DFT results

With r²SCAN+rVV10, we obtain for OH-covered m-HfO₂(001) with 7.6 nm⁻² bridge-bonded OH, after one-for-one Br-for-OH exchange of 1.9 OH nm⁻² (periodic surface cell, 1.05 nm² in area) a d_Br-Hf (avg.), added Br bound to 1 Hf of 2.681 Å.